DFT results

At the rev-vdW-DF2 level, a bilayer of GaSe-type GaInTe2 (Te-In-Ga-Te from the bottom) on GaSe-type GaInTe2 (Te-Ga-In-Te from the bottom) in AbbA BccB stacking (stacking sequence read from the bottom up, capital letters denote anions) (remark: not checked against measurements; sensitive to the choice of valence shells) shows an interlayer spacing between the facing atomic planes of 3.294 Å.
According to optB86b-vdW, an antiparallel bilayer of H-WTe2 on GaS in AbbA BaB stacking (sites lettered from the bottom, anions in capitals, strained to a common lattice) (remark: not checked against measurements; sensitive to the choice of valence shells) has an interlayer spacing between the facing atomic planes of 3.314 Å.
At the rev-vdW-DF2 level, a bilayer of α-In2Se3-type Al2Te3 (fourfold side up) on α-In2Se3-type Al2Te3 (fourfold side down) in AbBcA BaCcB stacking (sites lettered from the bottom, anions in capitals) (remark: not checked against measurements; sensitive to the choice of valence shells) shows an interlayer spacing between the facing atomic planes of 3.371 Å.
According to optB86b-vdW, a bilayer of WSiGeN4 (N-Ge-N-W-N-Si-N from the bottom) on MoSi2N4 in AbBcBbA BcCaCcB stacking (site order bottom to top, uppercase = anion, coherently strained layers) (remark: not checked against measurements) has an interlayer spacing between the facing atomic planes of 2.911 Å, an electrostatic potential step (vacuum above minus below) of 677.8 mV, an interlayer shear mode of rigid layers of 17.1 cm-1 and an interlayer breathing mode of rigid layers of 29.5 cm-1.
According to DFT-LDA, the AbBcA BaCcB configuration of double-layer Ga2Te3 (α-In2Se3 structure type, outer cations tetrahedral, inner cations octahedral) (stacking sequence read from the bottom up, capital letters denote anions) (remark: not checked against measurements; rough, as the gap is nearly or fully closed; a layer's own planes slip at some shifts, so it may keep its form only by symmetry) has an interlayer spacing between the facing atomic planes of 2.905 Å, an electrostatic potential step (vacuum above minus below) of 9.1 mV, an interlayer shear mode of rigid layers of 14.7 cm-1, an interlayer breathing mode of rigid layers of 23.6 cm-1 and a mean electrostatic potential at the upper layer's atoms minus the lower's of 0.7 mV.
At the r2SCAN+rVV10 level, a bilayer of GaSe-type In2SSe (Se-In-In-S from the bottom) on GaSe-type In2SSe (S-In-In-Se from the bottom) in AbbA BaaB stacking (sites lettered from the bottom, anions in capitals) (remark: not checked against measurements) shows an interlayer spacing between the facing atomic planes of 3.180 Å, an interlayer shear mode of rigid layers of 12.5 cm-1 and an interlayer breathing mode of rigid layers of 25.0 cm-1.
According to r2SCAN+rVV10, a bilayer of PtSSe (S-Pt-Se from the bottom) in AbC AbC stacking (stacking sequence read from the bottom up, capital letters denote anions) has an interlayer spacing between the facing atomic planes of 2.804 Å, an interlayer shear mode of rigid layers of 21.5 cm-1 and an interlayer breathing mode of rigid layers of 23.2 cm-1.
According to r2SCAN+rVV10, a van der Waals homobilayer of CaI2 (twist angle θ = 0°, AbC BcA stacking) (stacking sequence read from the bottom up, capital letters denote anions) has an interlayer spacing between the facing atomic planes of 3.500 Å, an interlayer shear mode of rigid layers of 11.7 cm-1 and an interlayer breathing mode of rigid layers of 23.8 cm-1.
At the optB86b-vdW level, a parallel bilayer of CdI2-type ZnCl2 on GaS in AbbA BcA stacking (sites lettered from the bottom, anions in capitals, strained to a common lattice) (remark: not checked against measurements) shows an interlayer spacing between the facing atomic planes of 3.122 Å, an electrostatic potential step (vacuum above minus below) of 72.7 mV, an interlayer shear mode of rigid layers of 16.4 cm-1 and an interlayer breathing mode of rigid layers of 34.0 cm-1.
According to rev-vdW-DF2, a bilayer of WSiGeN4 (N-Ge-N-W-N-Si-N from the bottom) on WSi2N4 in AbBcBbA BaAcAaB stacking (site order bottom to top, uppercase = anion, coherently strained layers) (remark: not checked against measurements) has an interlayer spacing between the facing atomic planes of 2.858 Å, an electrostatic potential step (vacuum above minus below) of 612.5 mV, an interlayer shear mode of rigid layers of 19.1 cm-1 and an interlayer breathing mode of rigid layers of 27.6 cm-1.
According to r2SCAN+rVV10, the AbBcA BaCcB configuration of double-layer In2S3 (α-In2Se3 structure type, outer cations tetrahedral, inner cations octahedral) (compressed along the stacking direction at 1 GPa, stacking written bottom first, anions in caps) (remark: not checked against measurements; a layer's own planes slip at some shifts, so it may keep its form only by symmetry) has an interlayer spacing between the facing atomic planes of 2.827 Å, an electrostatic potential step (vacuum above minus below) of -0.6 mV, an interlayer shear mode of rigid layers of 18.6 cm-1, an interlayer breathing mode of rigid layers of 32.1 cm-1, a mean electrostatic potential at the upper layer's atoms minus the lower's of -1.1 mV and an electron transfer from the lower layer to the upper of -0.49 ×10¹² cm⁻².
According to rev-vdW-DF2, the AbBcA BaCcB configuration of double-layer In2Te3 (α-In2Se3 structure type, outer cations tetrahedral, inner cations octahedral) (stacking sequence read from the bottom up, capital letters denote anions) (remark: not checked against measurements; a layer's own planes slip at some shifts, so it may keep its form only by symmetry; sensitive to the choice of valence shells) has an interlayer spacing between the facing atomic planes of 2.990 Å.
At the rev-vdW-DF2 level, 2L MoSi2N4 (parallel, AbBcBbA BcCaCcB) (anion sites in capitals, lowest plane first, at a biaxial strain of +4%) (remark: not checked against measurements) shows an interlayer spacing between the facing atomic planes of 2.969 Å, an electrostatic potential step (vacuum above minus below) of 211.5 mV, an interlayer shear mode of rigid layers of 20.2 cm-1, an interlayer breathing mode of rigid layers of 33.1 cm-1 and a mean electrostatic potential at the upper layer's atoms minus the lower's of 207.3 mV.
At the optB86b-vdW level, a bilayer of H-MoSTe (Te-Mo-S from the bottom) on H-MoSTe (S-Mo-Te from the bottom) in AbA BcB stacking (stacking sequence read from the bottom up, capital letters denote anions) (remark: not checked against measurements; sensitive to the choice of valence shells) shows an interlayer spacing between the facing atomic planes of 3.607 Å.
At the rev-vdW-DF2 level, a single ZrS2 sheet placed on a single polar sheet of CuBiP2S6 (√3×√3 overlayer rotated by 30° on a 1×1 polar layer strained to match it, the polar layer's out-of-plane polarization pointing away from ZrS2, which sits on the face lacking Cu) (remark: not checked against measurements) shows an interlayer spacing between the facing atomic planes of 3.000 Å and an electrostatic potential step (vacuum above minus below) of -0.363 V.
At the rev-vdW-DF2 level, bilayer GaSe-structure Ga2SeTe in AbbA BaaB stacking with Te faces meeting at the interface (Se-Ga-Ga-Te below, Te-Ga-Ga-Se above) (stacking sequence read from the bottom up, capital letters denote anions) (remark: not checked against measurements; sensitive to the choice of valence shells) shows an interlayer spacing between the facing atomic planes of 3.470 Å.
At the rev-vdW-DF2 level, an antiparallel bilayer of boron phosphide in Ab Ba stacking (sites lettered from the bottom, anions in capitals) (remark: not checked against measurements) shows an interlayer spacing between the facing atomic planes of 3.952 Å and an interlayer breathing mode of rigid layers of 63.1 cm-1.